Calculated properties

MgLaRu (P-62m) | r²SCAN | lattice parameter a 7.303 Å | lattice constant c 4.287 Å | mass per unit volume 6.649 g/cc | mean nearest-neighbour (NN) spacing 2.874 Å | minimum atomic pair distance r_min 2.753 Å
Na2LiCa6N3Se3 (C2/m, No. 12) | PET-OMAD-S (machine-learned potential) | atomic volume 19.4 Å^3/atom
(010)-oriented Pb3CdSeTe3 surface (Amm2, No. 38), t_film = 17.6 Å | GGA-PBEsol | γ_surf 0.45 J m-2
Ru2Ir2CuAl3 (R-3m), (11-20) surface, 6.3 Å film | HSE | computed E_gap 0.00 eV
(110)-oriented AgCu4 surface (P4/mmm, No. 123), t_film = 7.6 Å | LDA | electronic DOS in a window of about ±0.2 eV centered on the Fermi energy 0.320 states/eV per atom
CuFeSb, (11-20) film, thickness of about 8 Å, with substitution of the outermost Cu by Pd | GGA-PBEsol | mean nearest-neighbour (NN) spacing 2.479 Å | vertical distance between the top and bottom atoms 6.476 Å | substituent–host nearest-neighbor distance in the film 2.570 Å
Pd8Cu3 (C2/m, No. 12) | MS-PBEl | electronic DOS in a window of about ±0.4 eV centered on the Fermi energy 1.168 states/eV per atom
In3Ga4P4As3 (R3m, No. 160), V_Ga^× (next to 1 As and 3 P), 42-atom simulation cell, with respect to the elemental phases | GGA-PBEsol (remark: doubtful) | formation energy E_f 3.89 eV